Calculated properties

Zn$_{3}$Sn$_{3}$As$_{2}$P$_{4}$ in I$\bar{4}$2d by r2SCAN+rVV10 → density 4.93 g cm⁻³, formation energy with respect to competing phases 4 meV atom⁻¹, cohesive energy E$_{c}$ 3.24 eV/atom
Sb$_{3}$SeBr$_{7}$ in P3m1 by optB86b-vdW → density 4.68 g cm⁻³, formation energy with respect to competing phases 10 meV atom⁻¹